Calculated properties

Within HSE06 (VASP, on a learned potential's structure, coarse mesh), a Σ13(320) grain boundary in Cu is found to have a γ$_{GB}$ of 0.681 J m⁻².
a Σ9(221) grain boundary in Mo, second form was studied in DFT (r2SCAN), where its γ$_{GB}$ equals 2.316 J m⁻², its excess volume per unit grain boundary area equals 0.255 Å and its specific GB resistivity γ equals 0.935 fΩ m².